Computed values

[PBEsol ΔSCF on r2SCAN+rVV10 geometries] α-cristobalite SiO2(101) with 4.9 single silanols per nm², N atom (in C6H19HfN4; bonded to H, N and Hf; accepting an H bond from O) of the adsorbed product of the step O-Hf(NEtMe)3* + N2H4 → O-Hf(NEtMe)2(NHNH2)* + HNEtMe (earlier: Hf(NEtMe)4 binds at O-H and loses NEtMe as HNEtMe), coverage 0.61 per nm² (remark: not checked against measurements; the product may have lower forms): BE(N 1s) − BE(N 1s, N bonded to 2 H and N in N2H4 gas) = -1.42 eV